Crystal & Symmetry & System & Method & Remark & Result \\
\hline
3-atom Ni cluster on the β-Si3N4(10-10) surface with NH2 and NH groups at 4.5 and 4.5 per nm², respectively & - & without surface reaction & rev-vdW-DF2 & the same calculation in r2SCAN+rVV10 missed its lab check; may include a change of the surface itself; an atom lies within the surface; the flat form isn't level & energy of the heaped or upright form less the flat-lying form -0.04 eV \\
BN & F-43m & O on N's site next to a vacancy of N, charge +1, spin 1/2, about Cs symmetry, nucleus: B with 4 N at 1.54 to 1.57 Å, 3.92 Å from the atom with the most spin, mean of 2 alike & r2SCAN on HSE06 geometries & this charge is never the stable one; in a test radical the isotropic part was over 25% off the all-electron value & isotropic ¹¹B hyperfine coupling a 7.58 MHz; axial ¹¹B hyperfine coupling b (A∥ = a + 2b) 1.40 MHz \\
Pd at the Mo(110)/α-Al2O3(0001) coincidence interface with Al-terminated α-Al2O3 & - & ground-state solute site, one solute per 0.77 nm² of interface, lattice-matched at 11:4 surface cells with a 7.1° twist, Al2O3 strained by 2.4% and -3.9% & DFT-r2SCAN & an idealized interface, with no sites tried inside the Al2O3 & shortest Pd-Al distance from the solute 2.75 Å; shortest Pd-Mo distance from the solute 2.75 Å; shortest Pd-O distance from the solute 3.34 Å; Bader charge of the Pd solute -1.11 e; Voronoi volume of the Pd solute 17.9 Å³ \\
SH/H-terminated Ge(100)-(2×1), one of each per dimer, with all SH groups on the same side of the dimer row & - & reaction S-H* + AlMe3 → S-AlMe2* + CH4 (first ligand exchange), surface supercell of 1.28 nm² & HSE06-D3(BJ)//r2SCAN+rVV10 & not checked against measurements & adsorption energy before reaction (negative if bound) -0.90 eV; reaction energy (from the separated reactants to the separated products) -2.15 eV; reaction energy (from the separated reactants to the separated products, at the best site found) -2.20 eV; reaction energy (from the separated reactants to the adsorbed products, before desorption) -2.34 eV; desorption energy of the gaseous product 0.19 eV \\
the aqueous cleavage of the Si-O bond of Si(OH)2F-OSi(OH)3 (a cluster model of SiO2) by HF2⁻ & - & 2 further explicit waters, etchant at 1 mol/L, associative path & LC-ωPBE-D3(BJ)/SMD//B3LYP-D4 & this method missed its lab check; the change with temperature is unreliable & log10 of the Eyring rate per bond in s⁻¹ (80 °C, 1 mol/L of etchant) 6.2 \\
the reaction vtms* → Si(CH3)2(CHCH2)* + CH3* on Al/Cu-terminated θ-CuAl2(101) & - & vtms: vinyltrimethylsilane, SiC5H12 & harmonic transition-state theory on RPBE//rev-vdW-DF2 & the reactant is unbound in this method, so this means little & log10 of the forward rate constant in s⁻¹ (200 °C) -4.2; log10 of the forward rate constant in s⁻¹ (300 °C) -1.2; log10 of the forward rate constant in s⁻¹ (400 °C) 0.9 \\
clean Mo(110) & - & C atom (bonded to 2 H, N and C, and to Mo of the surface) of intact adsorbed Hf(NEt2)4, adsorbed at an areal density of 0.65/nm² & r2SCAN+rVV10 & - & bond length C-H 1.12 Å; bond length C-N 1.47 Å; bond length C-C 1.53 Å; bond length C-Mo (to the surface) 2.66 Å; height above the adsorbate-free surface's top heavy atom 2.6 Å \\
amorphous In-Ga oxide (In:Ga = 1:1) & - & H atom (neighbours Ga at 1.67 Å (which has 3 O), In at 1.84 Å (4 O); nearest O at 2.38 and 2.45 Å) at interstitial H (charge -1; as H on metal; nearest metals Ga at 1.7 Å, In at 1.8 Å, Ga at 2.7 Å, In at 3.1 Å and Ga at 3.3 Å) & HSE06 on r2SCAN geometries & such values missed their lab check, which had only other elements; a learned potential made the glass; usually not the lowest form at this charge; includes a lasting rearrangement of the glass & quadrupole coupling C_Q of ²H 0.092 MHz; field-gradient asymmetry η 0.18 \\